formula & space group & case & method & result & experiment \\
\hline
beta-BaB$_4$O$_7$(001) & - & top layer 4 O, then BaB$_4$O$_3$ & r²SCAN & surface formation energy 0.81 J m⁻² & - \\
Al(100) & Im$\bar{3}$m, #229 & top layer Al, then Al & r²SCAN & workfunction 4.22 eV & Al (fcc, Fm-3m): work function 4.41 eV ((100) face) \\